Simulation summary

formula	case	method	e²qQ/h of ²⁷Al [MHz]	Voronoi atomic spin population ρ [electrons]
corundum (alumina)	Al-site Zn complexed with O-site F, charge +1, spin 1/2, about C1 symmetry, nucleus: Al with 6 O at 1.83 to 1.99 Å, 1.91 Å from the atom with the most spin	PBEsol on HSE06 geometries	-2.35	-0.004
aluminum nitride	Al-site Fe, charge +1, spin 2, about C3v symmetry, nucleus: Al with 4 N at 1.89 Å, 5.01 Å from the atom with the most spin	PBEsol on HSE06 geometries	0.48	0.001